{"formula": "LuGa3SiGe3O14", "sg": "C2/m", "xc": "DFT (PBEsol)", "E_f [eV atom⁻¹]": -2.05}